First-principles data

Q: What does PBE0-D3(BJ)//ωB97X-D3(BJ) give for gaseous Ir(SiH3)(CO) (name: carbonyl(silyl)iridium) (remark: not checked against measurements; includes a large, rough spin-orbit shift)?
A: The adiabatic electron affinity is 2.04 eV.

Q: What does ωB97M-V//ωB97X-D3(BJ) give for gaseous CH3CHC(O)CH3 (remark: not checked against measurements)?
A: The adiabatic electron affinity is 1.46 eV.

Task: estimate the CCSD(T)//ωB97X-D3(BJ) result for gaseous CF3I (name: trifluoroiodomethane) (remark: not checked against measurements).
Answer: adiabatic electron affinity 1.16 eV

Task: estimate the PBE0-D3(BJ)//ωB97X-D3(BJ) result for gaseous ZrI3 (name: zirconium triiodide) (remark: not checked against measurements; a ground state's spin is unsure).
Answer: adiabatic electron affinity 1.82 eV

Q: What does PBE0-D3(BJ)//ωB97X-D3(BJ) give for gaseous SiHCl3 (name: trichlorosilane (TCS)) (remark: this method's mean absolute error is over its lab check's limit)?
A: The adiabatic electron affinity is 0.57 eV.

Q: What does ωB97M-V//ωB97X-D3(BJ) give for gaseous GeF3(SMe2) (name: (dimethyl sulfide)trifluorogermanium) (remark: not checked against measurements)?
A: The adiabatic electron affinity (the anion is in loosely held pieces) is 3.55 eV.

Task: estimate the ωB97M-V//ωB97X-D3(BJ) result for gaseous (CH3)3CCCHC(O)C(CH3)3 (remark: not checked against measurements).
Answer: adiabatic electron affinity 1.54 eV

Task: estimate the ωB97M-V//ωB97X-D3(BJ) result for gaseous CH3NHCCHC(CH3)NCH3 (remark: not checked against measurements).
Answer: adiabatic electron affinity 1.33 eV

Q: What does PBE0-D3(BJ)//ωB97X-D3(BJ) give for gaseous SiCl2Br2 (name: dibromodichlorosilane) (remark: not checked against measurements)?
A: The adiabatic electron affinity is 1.18 eV and the anion vertical detachment energy is 2.92 eV.

Q: What does r2SCAN-D4//ωB97X-D3(BJ) give for gaseous C2F5CH2OH (name: 2,2,3,3,3-pentafluoro-1-propanol) (remark: not checked against measurements)?
A: The adiabatic electron affinity (the anion is in loosely held pieces) is 0.54 eV and the anion vertical detachment energy (the anion is in loosely held pieces) is 4.13 eV.

Task: estimate the PBE0-D3(BJ)//ωB97X-D3(BJ) result for gaseous SnH3(vinyl) (name: trihydrido(vinyl)tin) (remark: not checked against measurements; the ion is at best metastable).
Answer: adiabatic electron affinity -0.40 eV and anion vertical detachment energy 0.90 eV

Q: What does ωB97M-V//ωB97X-D3(BJ) give for gaseous TiCl2(SMe) (name: dichloro(methanethiolato)titanium) (remark: not checked against measurements)?
A: The adiabatic electron affinity is 1.98 eV.

Task: estimate the ωB97M-V//ωB97X-D3(BJ) result for gaseous MoO(Me-amd)2 (name: bis(N,N'-dimethylacetamidinato)oxomolybdenum) (remark: not checked against measurements; the ion is at best metastable; a dipole-bound anion wouldn't show in this basis).
Answer: adiabatic electron affinity -0.66 eV

Q: What does CCSD(T)//ωB97X-D3(BJ) give for gaseous ZrCpCl2 (name: dichloro(cyclopentadienyl)zirconium) (remark: not checked against measurements; a ground state's spin is unsure)?
A: The adiabatic electron affinity is 0.90 eV and the anion vertical detachment energy is 1.13 eV.

Task: estimate the PBE0-D3(BJ)//ωB97X-D3(BJ) result for gaseous SnMe3(SiMe3) (name: trimethyl(trimethylsilyl)tin) (remark: not checked against measurements; the ion is at best metastable).
Answer: adiabatic electron affinity -0.55 eV and anion vertical detachment energy 0.58 eV

Task: estimate the PBE0-D3(BJ)//ωB97X-D3(BJ) result for gaseous CuI (name: copper monoiodide) (remark: not checked against measurements).
Answer: adiabatic electron affinity 1.43 eV

Task: estimate the r2SCAN-D4//ωB97X-D3(BJ) result for gaseous GeH3(SH) (name: (sulfanyl)germane) (remark: not checked against measurements; the ion is at best metastable).
Answer: adiabatic electron affinity 0.02 eV and anion vertical detachment energy 1.55 eV

Q: What does B2GP-PLYP-D3(BJ)//ωB97X-D3(BJ) give for gaseous ZnEt(SiMe3) (name: ethyl(trimethylsilyl)zinc) (remark: not checked against measurements; the ion is at best metastable)?
A: The adiabatic electron affinity is -0.26 eV and the anion vertical detachment energy is 0.31 eV.

Q: What does ωB97M-V//ωB97X-D3(BJ) give for gaseous Zn(OH)(dmap) (name: (1-dimethylamino-2-propoxo)(hydroxo)zinc) (remark: not checked against measurements; the ion is at best metastable; a dipole-bound anion wouldn't show in this basis)?
A: The adiabatic electron affinity is -0.18 eV.

Task: estimate the ωB97M-V//ωB97X-D3(BJ) result for gaseous GaMe(GeH3) (name: (germyl)(methyl)gallium) (remark: not checked against measurements).
Answer: adiabatic electron affinity 1.61 eV

Task: estimate the ωB97M-V//ωB97X-D3(BJ) result for gaseous LaBr(NH2) (name: amidobromolanthanum) (remark: not checked against measurements).
Answer: adiabatic electron affinity 0.99 eV

Task: estimate the ωB97M-V//ωB97X-D3(BJ) result for gaseous NbF2Cl2 (name: dichlorodifluoroniobium) (remark: not checked against measurements; a ground state's spin is unsure).
Answer: adiabatic electron affinity 2.00 eV and anion vertical detachment energy 2.60 eV

Q: What does CCSD(T)//ωB97X-D3(BJ) give for gaseous SiH2(iPr) (name: dihydrido(isopropyl)silicon)?
A: The adiabatic electron affinity is 1.28 eV.

Q: What does B2GP-PLYP-D3(BJ)//ωB97X-D3(BJ) give for gaseous InMe(NH2) (name: amido(methyl)indium) (remark: not checked against measurements; a structure keeps a stray imaginary mode)?
A: The adiabatic electron affinity is 1.49 eV and the anion vertical detachment energy is 1.70 eV.

Q: What does PBE0-D3(BJ)//ωB97X-D3(BJ) give for gaseous SiMe2F (name: fluorodimethylsilicon) (remark: this method's mean absolute error is over its lab check's limit)?
A: The adiabatic electron affinity is 1.01 eV.

Q: What does B2GP-PLYP-D3(BJ)//ωB97X-D3(BJ) give for gaseous CH2NHMe (name: methylaminomethyl radical) (remark: more diffuse functions might bind the anion more; the ion is at best metastable)?
A: The adiabatic electron affinity is -0.58 eV.

Task: estimate the ωB97M-V//ωB97X-D3(BJ) result for gaseous CH3SS (remark: not checked against measurements).
Answer: adiabatic electron affinity 1.70 eV

Q: What does B2GP-PLYP-D3(BJ)//ωB97X-D3(BJ) give for gaseous Hf(MeCp)2 (name: bis(methylcyclopentadienyl)hafnium) (remark: not checked against measurements; a ground state's spin is unsure; more diffuse functions might bind the anion more)?
A: The adiabatic electron affinity is 0.21 eV.

Task: estimate the ωB97M-V//ωB97X-D3(BJ) result for gaseous TaH2F2 (name: difluorodihydridotantalum) (remark: not checked against measurements; a ground state's spin is unsure).
Answer: adiabatic electron affinity 0.70 eV and anion vertical detachment energy 1.35 eV

Task: estimate the ωB97M-V//ωB97X-D3(BJ) result for gaseous Ir(C5Me5)(CO)2 (name: dicarbonyl(pentamethylcyclopentadienyl)iridium) (remark: not checked against measurements; the ion is at best metastable; a dipole-bound anion wouldn't show in this basis).
Answer: adiabatic electron affinity -0.09 eV

Task: estimate the ωB97M-V//ωB97X-D3(BJ) result for gaseous GeF3(NHMe2) (name: (dimethylamine)trifluorogermanium) (remark: not checked against measurements).
Answer: adiabatic electron affinity (the anion is in loosely held pieces) 3.31 eV

Q: What does ωB97M-V//ωB97X-D3(BJ) give for gaseous YBr(NH2) (name: amidobromoyttrium) (remark: not checked against measurements)?
A: The adiabatic electron affinity is 1.16 eV.